Calculated properties

Crystal & Space group & System & Functional & Remark & Result & expt. \\
\hline
rhombohedral PbBr2 & R-3m & - & r²SCAN0 & - & theoretical minimum direct energy gap 4.348 eV & PbBr2 (Pnma): band gap = 4.23 eV (from exciton spectrum) \\
BNH2 & P43212 & at 1.5 GPa & HISS & - & theoretical minimum direct energy gap 7.194 eV; directional harmonic mean hole mass ⟨1/mh*⟩⁻¹ 5.464 m₀ & - \\
orthorhombic ordered In0.75Al0.25As0.5Sb0.5 & Amm2 & - & MS2 & doubtful: the gap is so narrow that the bands may be crossed or inverted & theoretical minimum direct energy gap 0.102 eV & - \\
triclinic ZnGa3AsTe4 & P1 & - & vdW-DF-cx & - & theoretical minimum direct energy gap 0.748 eV & - \\
rhombohedral In2PbZnCl6 & R-3 & in the In2PbMnCl6 lattice & HSE06 & - & theoretical minimum direct energy gap 3.479 eV & - \\
rhombohedral Ag2TeCl6 & R-3 & - & LDA & - & theoretical minimum direct energy gap 2.404 eV & - \\
tetragonal In2PbF4 & I4/mmm & - & evGW0@r²SCAN & - & theoretical minimum direct energy gap 3.516 eV; median optical excitation energy 5.663 eV & - \\
rhombohedral Na2TaBiO6 & R3 & - & sX-LDA & - & theoretical minimum direct energy gap 2.748 eV & - \\
triclinic C7H7N5O2S & P-1 & under 6 GPa pressure & HSEsol & - & theoretical minimum direct energy gap 4.359 eV & - \\
hexagonal ZnGa2SiO6 & P-6m2 & under 2 GPa pressure & HSE06 & - & theoretical minimum direct energy gap 0.319 eV & - \\
rhombohedral BiSnPS6 & R3 & - & rev-vdW-DF2 & - & theoretical minimum direct energy gap 0.697 eV & - \\
monoclinic Au2CdGeS3Te & Cm & - & r2SCAN & - & theoretical minimum direct energy gap 0.443 eV & - \\
triclinic Mg2Zn3Se2O3 & P1 & in the Mg2Zn3S2O3 lattice & optB86b-vdW & - & theoretical minimum direct energy gap 1.296 eV & - \\
tetragonal ordered Ba0.5Ca0.5SnO3 & P4/mmm & - & HSE06 & - & theoretical minimum direct energy gap 3.039 eV & - \\
cubic PbTiO3 & - & - & sX-LDA & - & theoretical minimum direct energy gap 2.691 eV; median optical excitation energy 6.893 eV & - \\
LaInMgTeSe2 & Pm & - & PBEsol & - & theoretical minimum direct energy gap 1.464 eV & - \\
orthorhombic RuAl2 & Fddd & - & PBEsol & doubtful: the gap is so narrow that the bands may be crossed or inverted & theoretical minimum direct energy gap 1.220 eV & - \\
Sr2Lu2O5 & P4/mmm & - & SOGGA & - & theoretical minimum direct energy gap 2.109 eV & - \\
orthorhombic Ca2Ga2O5 & Ima2 & (001) in-plane biaxial strain of -1% & HSEsol & - & theoretical minimum direct energy gap 4.034 eV & - \\
Hg2Cd4S3Se3 & P3m1 & - & HSE06 & - & theoretical minimum direct energy gap 0.972 eV; directional harmonic mean hole mass ⟨1/mh*⟩⁻¹ 0.261 m₀ & - \\
monoclinic Hf2Ag2ZnF14 & C2/m & under 5 GPa pressure & HSE06 & - & theoretical minimum direct energy gap 1.468 eV & - \\
monoclinic SrSi4O9 & C2 & - & HSE06 & - & theoretical minimum direct energy gap 6.578 eV; polycrystalline shear modulus in the Voigt-Reuss-Hill approximation 84.27 GPa; aggregate Young's modulus Y (VRH) 214.1 GPa; Voigt-Reuss-Hill Poisson ratio ν_VRH 0.270; longitudinal wave velocity of the polycrystalline aggregate 8.466 km/s; transverse sound velocity vt of the polycrystalline aggregate 4.751 km/s & - \\
CaNaAuGeS4 & C2 & on the lattice of CaAgAuGeS4 & HSE06 & - & theoretical minimum direct energy gap 2.276 eV & - \\
SO2 & P21 & - & CAM-B3LYP & - & theoretical minimum direct energy gap 8.314 eV & - \\